First-principles data

When a Ru-for-Al substitution (Ru$_{\mathrm{Al}}$) in α-aluminum(III) oxide (charge 0, spin 1/2, about C3 symmetry, nucleus: O with 3 Al at 1.82 to 1.96 Å and 1 Ru at 2.01 Å, 2.01 Å from the atom with the most spin, mean of 3 alike) is calculated with DD-PBE0 on HSE06 geometries, the isotropic ¹⁷O hyperfine coupling a is -2.93 MHz, the axial ¹⁷O hyperfine coupling b (A∥ = a + 2b) is -4.97 MHz, the quadrupole coupling eQVzz/h of ¹⁷O is -2.97 MHz and the net spin on the atom (in its Voronoi cell) is 0.026 electrons.